Simulation summary

With HSE, we obtain for cubic perovskite TlNiF3 [Pm-3m] (+2% biaxial strain in the (110) plane, other dimensions held) a strain energy of 6.172 meV atom⁻¹ and a mean in-plane stress (negative in compression) of 3.367 GPa.
Calculations on TiPtSe2Te2 [P3m1] with r2SCAN+D3(BJ) yield a length of lattice vector a of 3.780 Å, a unit-cell parameter c of 11.93 Å, a density ρ of 7.380 g/cm³ and an average nearest-neighbor distance of 2.608 Å.
Calculations on V3NiN [Pm-3m] with MACE-MPA-0 (machine-learned potential) yield a formation enthalpy of -0.55 eV atom⁻¹.
With rSCAN, we obtain for MoTaHf2S8 [#156] (remark: doubtful: it includes the strain energy of another functional's geometry) a formation enthalpy of -1.33 eV atom⁻¹.
Calculations on AlB5N6 [P3m1] (at 9 GPa) with GGA-PBEsol yield a volume of 6.4 Å³ per atom.
With GGA-PBEsol, we obtain for In5Br4I [#12] a formation enthalpy of -0.65 eV atom⁻¹.
Calculations on Ag5Pd4 [#71] with GGA-PBEsol yield a volume of 15.6 Å³ per atom.
With PET-OMat-S (machine-learned potential), we obtain for Ni2NpSi2 [#139] a volume of 14.9 Å³ per atom.
With GGA-PBEsol, we obtain for Mg4SSe2Te [#5] an average electron effective mass of 0.20 m_0.
With PET-MAD-S 1.6 (machine-learned potential), we obtain for pyrite-type iridium diselenide a polycrystalline longitudinal elastic wave velocity vl of 4.325 km s⁻¹, a vt (polycrystal) of 2.321 km s⁻¹ and a ΘD (elastic) of 291.8 K.
Calculations on pyrochlore-type lanthanum zirconate (biaxially strained by -1% in the (001) plane) with r²SCAN yield an average electron effective mass of 1.07 m_0.
With DFT-LDA, we obtain for BiAg4Au5 [#156] a N(E) within ~0.2 eV of EF of 0.291 states/eV per atom.
With r2SCAN+rVV10, we obtain for GeSc2S2Te2 [Imm2] (-0.75% uniaxial strain along [010]) a volume of 24.6 Å³ per atom.
With HSE, we obtain for CuK5Sb2 [#166] an average electron effective mass of 0.19 m_0.
With SevenNet-0 (machine-learned potential), we obtain for TaWIr6 [P-6m2] a volume of 15.1 Å³ per atom.
Calculations on Mg3Pb4S7 [R-3m] (at 3 GPa) with r²SCAN yield a length of lattice vector a of 3.894 Å, a unit-cell parameter c of 69.33 Å, a density ρ of 6.162 g/cm³, an average nearest-neighbor distance of 2.767 Å, a minimum first-shell distance around S of 2.627 Å and a maximum first-shell bond length around sulfur of 2.929 Å.